When LiTaO3 (R3c) is measured, the static permittivity is 41. We ran DFT (PBEsol) on ilmenite-type LiTaO3 (R-3) and found that its static dielectric constant κ is 20.

We ran DFT-LDA on Li2Zn2AsP (P-4m2, No. 115) (remark: doubtful) and found that its static dielectric constant κ is 16.

We ran DFT (PBEsol) on BiOI (Pnma) and found that its static dielectric constant κ is 28.

We ran DFT (PBEsol) on Cd2P3Cl (C2/c, No. 15) (remark: doubtful: differences from other cells or methods may come from unequal k-meshes, smearings or other settings) and found that its static dielectric constant κ is 15.

We ran DFT (PBE) on KBiO3 (R-3, No. 148) and found that its static dielectric constant κ is 10.

Experiment gives Hf0.5Zr0.5O2 (alloy, Pca21) a static permittivity of 33.66 (at 100 kHz, 12 nm ALD ferroelectric film between TiN electrodes, annealed at 500 °C, from butterfly-shaped voltage sweep, capacitance-voltage). We ran DFT (PBE) on HfZrO4 (Pban, No. 50) and found that its static dielectric constant κ is 158.

When Al6SbP2As3 (P31m, No. 157) is calculated with DFT (PBEsol), the static dielectric constant κ is 12.

When InAlO3 (C2/m, No. 12) is calculated with DFT (PBEsol), the static dielectric constant κ is 9.